| formula | space group | theory | net magnetic moment μ [μ_B/atom] |
|---|---|---|---|
| Mn2Ir2Al | I4/mmm | r2SCAN | 0.00 |
| Tl2Ag2HfSe4 | C222 | r2SCAN+rVV10 | 0.00 |